Calculated properties

HSE06 hybrid DFT run on intermetallic La2Sc3 (#166), Lu-for-Sc substitution (next to 3 La and 9 Sc), substituted fraction x = 1/21 (remark: doubtful: it includes the strain energy of another functional's geometry) finished: substitution energy E_sub = -0.07 eV
MACE-MPA-0 (machine-learned potential) run on sodium copper chloride (Na2CuCl3) (#139) finished: volume per atom = 20.9 Å^3/atom
r2SCAN meta-GGA run on Cl1 F3 K2 Pd1 (#38), neutral Pd-site vacancy, 28-atom host supercell finished: max. atomic spin moment m_s = 0.536 Bohr magnetons
r²SCAN+D3(BJ)-ATM run on mercury zinc telluride (Hg2ZnTe3) (#156) (remark: doubtful: the gap is so narrow that the bands may be crossed or inverted) finished: calculated direct band gap = 0.063 eV
HSE06 hybrid DFT run on hafnium molybdenum oxide (HfMo2O8) (#164), two-dimensional crystal, 2 layers thick finished: calculated band gap = 4.81 eV
r²SCAN+SOC run on intermetallic Pt2Au (#139), (1 1 0) surface plane, 4.0 Å slab (remark: doubtful: it includes the strain energy of another functional's geometry) finished: specific surface energy = 1.79 J/m2
r2SCAN meta-GGA run on Ge1 Sn1 Te2 (#6) finished: lattice constant a = 4.551 Å, lattice parameter b = 4.339 Å, lattice parameter c = 12.57 Å
SevenNet-l3i5 (machine-learned potential) run on hafnium cobalt silicide (HfCoSi) (#129) finished: elastic constant C44 = 57.50 GPa, Hill-averaged Poisson ratio = 0.356, longitudinal wave velocity of the polycrystalline aggregate = 5.268 km s⁻¹, polycrystalline shear wave velocity = 2.491 km s⁻¹, Debye temperature from elastic constants = 338.8 K
vdW-DF2 run on intermetallic Ti6WIr5 (#65), neutral Ir-site vacancy (site 1 of 3), 36-atom host supercell, chemical potentials taken from the elemental phases (remark: doubtful: it includes the strain energy of another functional's geometry) finished: defect formation enthalpy ΔH_f = 1.19 eV
DFT (PBEsol) run on C3 Hf4 N3 Zr2 (#25), neutral Hf-site vacancy (site 1 of 4), 24-atom host supercell finished: electronic density of states near the Fermi level (within about 0.4 eV) = 0.194 states/eV per atom
PBEsol+D3(BJ) run on plutonium germanide (PuGe3) (#221), (1 1 1) surface plane, 7.2 Å slab (remark: not the ground state; doubtful: it includes the strain energy of another functional's geometry) finished: specific surface energy = 1.75 J/m2
HSE06 hybrid DFT run on B1 C3 K2 N3 (#43), As-for-N substitution (4-fold site), substituted fraction x = 1/12 finished: calculated largest energy gap near the Fermi level = 2.240 eV, calculated E_LUMO − E_HOMO = 2.240 eV
r2SCAN meta-GGA run on Hf2CrN3 (I4/mmm), (001) surface, 6.6 Å film finished: electronic density of states near the Fermi level (within about 0.2 eV) = 0.259 states/eV per atom, spin polarisation near the Fermi level = 9.45 %, max. atomic spin moment m_s = 2.890 Bohr magnetons
DFT (PBEsol) run on intermetallic TiTa5Ni2 (#115) finished: electronic density of states near the Fermi level (within about 0.4 eV) = 0.799 states/eV per atom, polycrystalline shear modulus in the Voigt-Reuss-Hill approximation = 100.8 GPa, VRH Young's modulus = 260.4 GPa, elastic constant C11 = 420.2 GPa, elastic constant C12 = 103.9 GPa, elastic constant C13 = 106.7 GPa
r²SCAN+rVV10 run on intermetallic MnCu2In (#225) finished: net magnetic moment μ = 0.99 μB per atom; vs expt.: saturation moment per atom = 1.01 μB (L2_1 (Heusler), per Mn atom, from saturation magnetisation at 0 K, magnetic measurements)
DFT (PBEsol) run on intermetallic Pd2AuZn (#225), (1 1 0) surface plane, 11.0 Å slab finished: electronic density of states near the Fermi level (within about 0.2 eV) = 0.271 states/eV per atom
AM05 run on intermetallic SrNiCu2 (#160) finished: electronic density of states near the Fermi level (within about 0.2 eV) = 0.447 states/eV per atom, ⟨v_F⟩ = 5.440 10⁵ m/s
DFT (PBEsol) run on YAgS2 (P3m1) finished: formation energy from the elements = -1.38 eV/atom
r²SCAN+SOC run on intermetallic SrAgIn (#189) finished: electronic density of states near the Fermi level (within about 0.2 eV) = 0.579 states/eV per atom
DFT-LDA run on C1 S1 Sc4 Se2 (#65) finished: electronic density of states near the Fermi level (within about 0.4 eV) = 0.348 states/eV per atom, mixing enthalpy with respect to Cmmm Sc4CSe3 and Cmmm Sc4CS3 = 71.40 meV per atom
MACE-MPA-0 (machine-learned potential) run on Hf3Te2 (I4/mmm), Mn substituting for Hf (10-fold site), 1 in 15 (remark: doubtful: it includes the strain energy of another functional's geometry) finished: substitution energy E_sub = 0.90 eV
r2SCAN meta-GGA run on palladium nickel phosphide (PdNi2P) (#63), (0 0 1) surface plane, 6.5 Å slab finished: electron work function = 4.00 eV
r2SCAN meta-GGA run on C5 Si3 Ta1 Ti1 (#156), B-for-C substitution (site 2 of 5), substituted fraction x = 1/20 finished: substitution energy E_sub = 1.48 eV
N12 run on scandium oxide (ScO) (#166), (11-20) surface plane, 4.9 Å slab (remark: doubtful: it includes the strain energy of another functional's geometry) finished: specific surface energy = 1.23 J/m2